F2MnO6S2 (space group P-3) / LDA+U / magnetization M 0.45 μ_B/atom
ORbTl (space group C2/m) / HSE06 / E_f -0.89 eV atom⁻¹
G-phase Al16Co7Ti6, neutral Co vacancy (VCo) (site 1 of 2), pure-element reservoirs, 29-atom supercell / N12 / formation energy E_f 1.39 eV
CuGe2Hf(100) (space group P4/nmm), film thickness 9.4 Å / vdW-DF-cx / work function 4.35 eV
MoS8TiW2 (space group P3m1) / r2SCAN+D3(BJ) / cell parameter a 3.202 angstrom / unit-cell edge length c 24.56 angstrom
Ca3MgO4 (space group Cmmm) / GGA-PBEsol / E_f -2.93 eV atom⁻¹
L12 Co3V, Fe-on-Co substitution (Fe_Co), 1 in every 24 substituted / r²SCAN (remark: doubtful: the cells may be in different spin or electronic states, so their differences needn't come from the stated change) / substitutional energy -1.35 eV
AgInNi4 (space group F-43m), Co-on-Ni substitution (CoNi), 1 in every 16 substituted / HSE06 (remark: doubtful: it includes the strain energy of another functional's geometry) / substitutional energy -2.79 eV
ordered In0.8Al0.2N(100) (space group I-4m2), film thickness 6.9 Å / GGA-PBEsol (remark: doubtful: the cells may differ in a second way, such as a distortion that only some of them made, so their differences needn't come from the stated change) / specific surface energy 1.56 J/m2
6H-Ba3O9SrTa2, neutral antisite Sr on the Ba sublattice (SrBa) (12-fold site), supercell of 30 atoms / HSE06 / theoretical largest spacing between adjacent energy levels near the Fermi level 5.259 eV / theoretical E_LUMO − E_HOMO 5.259 eV
CoPt4Zn (space group P4/mmm), (110) surface, 7.7 Å film / TASK / magnetization M 0.52 μ_B/atom
Li2MgSnSe2S2 (space group Pc) / r²SCAN / E_f -1.18 eV atom⁻¹
BiCsNa2 (space group R-3m), neutral Na vacancy (VNa), supercell of 32 atoms / Hartree-Fock (remark: doubtful) / M_tot per cell 0.000 μ_B / largest on-site spin moment 0.150 μ_B
ZrTi2C3 (space group I4/mmm), (100) surface, 9.4 Å film / r²SCAN / specific surface energy 3.41 J/m2
Cl6Cr2In(11-20) (space group P-31m), film thickness 9.3 Å / GGA-PBEsol / magnetization M 0.78 μ_B/atom
I10RuY6 (space group P-1), neutral I self-interstitial (I_i), supercell of 34 atoms / CAM-B3LYP (remark: doubtful) / theoretical largest spacing between adjacent energy levels near the Fermi level 3.196 eV / theoretical E_LUMO − E_HOMO 3.196 eV
Al2Si2Yb(11-20) (space group P-3m1), film thickness 16.5 Å / r2SCAN+SOC / work function 3.82 eV
hexagonal perovskite BaNiO3, Al-on-Ni substitution (AlNi), 1 in every 6 substituted / OFR2 / M_tot per cell 0.999 μ_B / largest on-site spin moment 0.076 μ_B
AlMo2W3 (space group Cm) / r²SCAN / volume per atom 15.6 Å^3/atom
FeIrRhPd (space group P4mm), neutral Ir-on-Rh antisite, 32-atom cell / mBEEF / N(E) within ~0.4 eV of EF 0.932 states/eV per atom / spin polarization ratio near the Fermi energy -1.51 % / M_tot per cell 0.218 μ_B / largest on-site spin moment 3.222 μ_B
CN2Sc6 (space group C2/m) / HSE06 / theoretical bandgap 0.00 eV
Cu2O5Sr3(010) (space group Immm), film thickness 3.9 Å / vdW-DF-cx (remark: doubtful: it includes the strain energy of another functional's geometry) / specific surface energy 1.27 J/m2
AgPdZr4 (space group P4/mmm), neutral antisite Pd on the Ag sublattice (PdAg), pure-element reservoirs, 24-atom supercell / MS-B86bl (remark: doubtful: it includes the strain energy of another functional's geometry) / formation energy E_f -0.95 eV
Sc3HfC2S2 (space group P3m1), Te substituting for S (next to 3 Hf and 3 Sc), 1 in 8 / r²SCAN / substitutional energy 2.90 eV